| compound | space group | functional | mean distance from the Pb site to its 5 nearest neighbours [Å] |
|---|---|---|---|
| Pb2BiNbO6 | C2/m | HSE06 | 2.566 |